Calculated properties

antiperovskite PtFe₃N was studied in MACE-MPA-0 (machine-learned potential), where its average volume per atom equals 11 Å³ per atom. cubic TiCu₃ in Fm3̄m was studied in PET-OMat-S (machine-learned potential), where its average volume per atom equals 13 Å³ per atom.